Simulation summary

According to PET-OMat-S (machine-learned potential), tantalum niobium carbide (Ta2Nb2C5) (Cm) has a shear modulus (Hill average) of 155.6 GPa, a Young's modulus (Hill average) of 384.3 GPa, a highest zone-centre vibration of the computed cell of 676.3 cm⁻¹, an energy of mixing from Ta4C5 and Nb4C5 in the I4/m structure of 1.166 meV/atom, a Poisson's ratio (Hill average) of 0.235 and a longitudinal speed of sound in a polycrystal of 6.990 km/s.
At the r2SCAN level, NaCd2InS4 (Cm) shows a shear modulus (Hill average) of 12.86 GPa, a Young's modulus (Hill average) of 35.45 GPa, a Poisson's ratio (Hill average) of 0.378, a longitudinal speed of sound in a polycrystal of 4.084 km/s, a transverse speed of sound in a polycrystal of 1.809 km/s and an elastic Debye temperature of 205.4 K.
According to MACE-MPA-0 (machine-learned potential), FeTa2O6 (C2/m) has a shear modulus (Hill average) of 51.66 GPa, a Young's modulus (Hill average) of 132.9 GPa, a Poisson's ratio (Hill average) of 0.286, a longitudinal speed of sound in a polycrystal of 4.843 km/s, a transverse speed of sound in a polycrystal of 2.649 km/s and an elastic Debye temperature of 375.2 K.
According to PET-OMat-S (machine-learned potential), the Mg-Hf-Bi compound MgHfBi (P4/nmm) has a shear modulus (Hill average) of 22.88 GPa, a Young's modulus (Hill average) of 60.94 GPa, an elastic constant C11 of 94.45 GPa, an elastic constant C12 of 66.89 GPa, an elastic constant C13 of 25.51 GPa and an elastic constant C33 of 119.5 GPa.
At the MACE-MPA-0 (machine-learned potential) level, barium cadmium copper oxide (BaCdCu4O6) (C2/m) shows a shear modulus (Hill average) of 26.87 GPa, a Young's modulus (Hill average) of 73.18 GPa, a highest zone-centre vibration of the computed cell of 565.8 cm⁻¹, a Poisson's ratio (Hill average) of 0.362, a longitudinal speed of sound in a polycrystal of 4.544 km/s and a transverse speed of sound in a polycrystal of 2.115 km/s.
At the PET-OMAD-S (machine-learned potential) level, S1 Se5 Sn5 (C2/m) shows a shear modulus (Hill average) of 16.71 GPa, a Young's modulus (Hill average) of 44.44 GPa, a Poisson's ratio (Hill average) of 0.330, a longitudinal speed of sound in a polycrystal of 3.335 km/s, a transverse speed of sound in a polycrystal of 1.681 km/s and an elastic Debye temperature of 189.3 K.
At the MACE-MPA-0 (machine-learned potential) level, Bi1 C1 La3 (Pm-3m) shows a shear modulus (Hill average) of 23.34 GPa, a Young's modulus (Hill average) of 61.00 GPa, an elastic constant C11 of 85.45 GPa, an elastic constant C12 of 36.24 GPa, an elastic constant C44 of 22.53 GPa and a Poisson's ratio (Hill average) of 0.307.
According to r2SCAN, YAlNb2O8 (C2) has a shear modulus (Hill average) of 75.45 GPa, a Young's modulus (Hill average) of 201.1 GPa, a Poisson's ratio (Hill average) of 0.332, a longitudinal speed of sound in a polycrystal of 7.403 km/s, a transverse speed of sound in a polycrystal of 3.710 km/s and an elastic Debye temperature of 559.7 K.
At the MACE-MPA-0 (machine-learned potential) level, the V-Mo-Pt compound V4MoPt5 (P4/mmm) shows a shear modulus (Hill average) of 126.3 GPa, a Young's modulus (Hill average) of 324.1 GPa, an elastic constant C11 of 457.6 GPa, an elastic constant C12 of 146.9 GPa, an elastic constant C13 of 156.9 GPa and an elastic constant C33 of 407.6 GPa.
According to PET-OMAD-S (machine-learned potential), the Rh-In compound Rh2In9 (P21/c) has a shear modulus (Hill average) of 30.03 GPa, a Young's modulus (Hill average) of 79.47 GPa, a Poisson's ratio (Hill average) of 0.323, a longitudinal speed of sound in a polycrystal of 3.631 km/s, a transverse speed of sound in a polycrystal of 1.855 km/s and an elastic Debye temperature of 222.8 K.
At the MACE-MPA-0 (machine-learned potential) level, hafnium zirconium titanium germanide (Hf3Zr2TiGe3) (Amm2) shows a shear modulus (Hill average) of 65.66 GPa, a Young's modulus (Hill average) of 169.9 GPa, a highest zone-centre vibration of the computed cell of 249.3 cm⁻¹, an energy of mixing from HfTiGe and HfZrGe in the P-62m structure of 9.242 meV/atom, a Poisson's ratio (Hill average) of 0.293 and a longitudinal speed of sound in a polycrystal of 4.838 km/s.
According to PET-OMat-S (machine-learned potential), the Ti-Ni compound Ti13Ni2 (P-1) has a shear modulus (Hill average) of 32.44 GPa, a Young's modulus (Hill average) of 88.63 GPa, a Poisson's ratio (Hill average) of 0.366, a longitudinal speed of sound in a polycrystal of 5.519 km/s, a transverse speed of sound in a polycrystal of 2.538 km/s and an elastic Debye temperature of 336.1 K.
At the PET-OMAD-S (machine-learned potential) level, Zr3TiRh4 (P4/mmm) shows a shear modulus (Hill average) of 35.78 GPa, a Young's modulus (Hill average) of 100.3 GPa, an elastic constant C11 of 202.0 GPa, an elastic constant C12 of 140.2 GPa, an elastic constant C13 of 157.7 GPa and an elastic constant C33 of 220.5 GPa.
According to PBEsol, lanthanum aluminum sulfide (LaAl3S6) (R3) has a shear modulus (Hill average) of 30.86 GPa, a Young's modulus (Hill average) of 81.45 GPa, a Poisson's ratio (Hill average) of 0.320, a longitudinal speed of sound in a polycrystal of 5.692 km/s, a transverse speed of sound in a polycrystal of 2.930 km/s and an elastic Debye temperature of 365.8 K.
At the PBEsol level, Al2 In3 N1 P4 (Cm) shows a shear modulus (Hill average) of 39.99 GPa, a Young's modulus (Hill average) of 103.5 GPa, a Poisson's ratio (Hill average) of 0.294, a Vickers hardness (empirical estimate) of 6.038 GPa and a longitudinal speed of sound in a polycrystal of 5.671 km/s.
According to PET-OMat-S (machine-learned potential), Y5Te (P4/mmm) has a shear modulus (Hill average) of 20.42 GPa, a Young's modulus (Hill average) of 52.70 GPa, an elastic constant C11 of 79.52 GPa, an elastic constant C12 of 22.91 GPa, an elastic constant C13 of 35.55 GPa and an elastic constant C33 of 42.85 GPa.
At the r2SCAN level, As1 Ba2 Bi1 Hg1 (Cmc21) shows a shear modulus (Hill average) of 17.42 GPa, a Young's modulus (Hill average) of 44.57 GPa, a Poisson's ratio (Hill average) of 0.279, a longitudinal speed of sound in a polycrystal of 2.856 km/s, a transverse speed of sound in a polycrystal of 1.580 km/s and an elastic Debye temperature of 158.5 K.
At the PET-OMAD-S (machine-learned potential) level, MgScGa (Pnma) shows a shear modulus (Hill average) of 34.54 GPa, a Young's modulus (Hill average) of 87.30 GPa, a Poisson's ratio (Hill average) of 0.264, a longitudinal speed of sound in a polycrystal of 5.231 km/s, a transverse speed of sound in a polycrystal of 2.963 km/s and an elastic Debye temperature of 364.1 K.
According to MACE-MPA-0 (machine-learned potential), the Co-Pd-Ni compound Co4Pd2Ni (R3m) has a shear modulus (Hill average) of 81.72 GPa, a Young's modulus (Hill average) of 214.0 GPa, an elastic constant C11 of 321.7 GPa, an elastic constant C12 of 139.7 GPa, an elastic constant C13 of 105.7 GPa and an elastic constant C33 of 339.9 GPa.
At the PET-OMat-S (machine-learned potential) level, Ba1 Li2 S1 Si1 Te3 (Cm) shows a shear modulus (Hill average) of 11.61 GPa, a Young's modulus (Hill average) of 30.32 GPa, a highest zone-centre vibration of the computed cell of 477.4 cm⁻¹, a Poisson's ratio (Hill average) of 0.306, a longitudinal speed of sound in a polycrystal of 3.181 km/s and a transverse speed of sound in a polycrystal of 1.682 km/s.
According to PET-OMat-S (machine-learned potential), the Nb-Mo compound Nb2Mo3 (C2/m) has a shear modulus (Hill average) of 72.22 GPa, a Young's modulus (Hill average) of 195.2 GPa, a Poisson's ratio (Hill average) of 0.351, a longitudinal speed of sound in a polycrystal of 5.783 km/s, a transverse speed of sound in a polycrystal of 2.769 km/s and an elastic Debye temperature of 362.7 K. Experimentally, Nb0.4Mo0.6 (alloy, bcc, Im-3m) has a Debye temperature of 429.4 K (calorimetric).
At the PET-OMat-S (machine-learned potential) level, La1 Na2 S1 Te3 Y1 (Pm) shows a shear modulus (Hill average) of 14.62 GPa, a Young's modulus (Hill average) of 36.35 GPa, a highest zone-centre vibration of the computed cell of 209.8 cm⁻¹, an energy of mixing from Na2LaYS4 and Na2LaYTe4 in the P2/m structure of 32.01 meV/atom, a Poisson's ratio (Hill average) of 0.243 and a longitudinal speed of sound in a polycrystal of 3.092 km/s.
At the PET-OMat-S (machine-learned potential) level, the Mn-Fe-Pt-Ni compound Mn2FePtNi2 (P4mm) shows a shear modulus (Hill average) of 64.44 GPa, a Young's modulus (Hill average) of 172.2 GPa, an elastic constant C11 of 255.1 GPa, an elastic constant C12 of 102.6 GPa, an elastic constant C13 of 161.2 GPa and an elastic constant C33 of 218.1 GPa.
According to PET-OMAD-S (machine-learned potential), the V-Mo compound VMo2 (P21/m) has a shear modulus (Hill average) of 77.01 GPa, a Young's modulus (Hill average) of 208.0 GPa, a Poisson's ratio (Hill average) of 0.351, a longitudinal speed of sound in a polycrystal of 6.017 km/s, a transverse speed of sound in a polycrystal of 2.885 km/s and an elastic Debye temperature of 395.8 K.
At the SevenNet-l3i5 (machine-learned potential) level, Ga2 In2 S1 Te3 (R3m) shows a shear modulus (Hill average) of 18.81 GPa, a Young's modulus (Hill average) of 49.15 GPa, an elastic constant C11 of 68.08 GPa, an elastic constant C12 of 30.59 GPa, an elastic constant C13 of 32.03 GPa and an elastic constant C33 of 56.39 GPa.
According to SevenNet-0 (machine-learned potential), ordered Zr0.625Ti0.375N (P4/mmm) has a shear modulus (Hill average) of 110.2 GPa, a Young's modulus (Hill average) of 292.4 GPa, an elastic constant C11 of 437.4 GPa, an elastic constant C12 of 275.7 GPa, an elastic constant C13 of 164.5 GPa and an elastic constant C33 of 464.9 GPa.
According to HSE06, rhombohedral BaTiO3 (R3m) (remark: doubtful: two programs disagree under PBEsol) has a shear modulus (Hill average) of 47.25 GPa, a Young's modulus (Hill average) of 123.8 GPa, a Poisson's ratio (Hill average) of 0.310, a longitudinal speed of sound in a polycrystal of 5.352 km/s, a transverse speed of sound in a polycrystal of 2.809 km/s and an elastic Debye temperature of 398.5 K. Measurements on BaTiO3 (P4mm) find a shear modulus of 38 GPa (ceramic, 298 K, about 99% dense, ultrasonic), a Young's modulus of 110 GPa, a longitudinal speed of sound of 5.64 km/s and a transverse speed of sound of 2.9 km/s. Measurements on BaTiO3 (tetragonal, P4mm) find a Poisson's ratio of 0.332 (polycrystal, 293 K, isotropic average from single-crystal data).
According to SevenNet-0 (machine-learned potential), the Fe-Cu-Al compound FeCu2Al4 (R-3m) has a shear modulus (Hill average) of 36.35 GPa, a Young's modulus (Hill average) of 99.53 GPa, an elastic constant C11 of 173.5 GPa, an elastic constant C12 of 102.3 GPa, an elastic constant C13 of 94.91 GPa and an elastic constant C33 of 213.2 GPa.
At the MACE-MPA-0 (machine-learned potential) level, the Zr-Ti-Ag compound Zr3Ti2Ag (P4/mmm) shows a shear modulus (Hill average) of 31.13 GPa, a Young's modulus (Hill average) of 84.66 GPa, an elastic constant C11 of 151.0 GPa, an elastic constant C12 of 57.98 GPa, an elastic constant C13 of 93.54 GPa and an elastic constant C33 of 114.4 GPa.
According to MACE-MPA-0 (machine-learned potential), Ba2SrInGaSn2 (P1) has a shear modulus (Hill average) of 15.25 GPa, a Young's modulus (Hill average) of 38.60 GPa, a highest zone-centre vibration of the computed cell of 173.5 cm⁻¹, an energy of mixing from Ba3InGaSn2 and Sr3InGaSn2 in the Imm2 structure of 10.47 meV/atom, a Poisson's ratio (Hill average) of 0.266 and a longitudinal speed of sound in a polycrystal of 3.021 km/s.
According to MACE-MPA-0 (machine-learned potential), lanthanum nickel germanide (La3Ni3Ge2) (Cmcm) has a shear modulus (Hill average) of 12.91 GPa, a Young's modulus (Hill average) of 36.09 GPa, a Poisson's ratio (Hill average) of 0.398, a longitudinal speed of sound in a polycrystal of 3.326 km/s, a transverse speed of sound in a polycrystal of 1.368 km/s and an elastic Debye temperature of 164.0 K.
According to PET-OMat-S (machine-learned potential), the Mg-Ir-Cu compound Mg3IrCu (Cmcm) has a shear modulus (Hill average) of 28.32 GPa, a Young's modulus (Hill average) of 75.28 GPa, a Poisson's ratio (Hill average) of 0.329, a longitudinal speed of sound in a polycrystal of 4.109 km/s, a transverse speed of sound in a polycrystal of 2.075 km/s and an elastic Debye temperature of 271.5 K.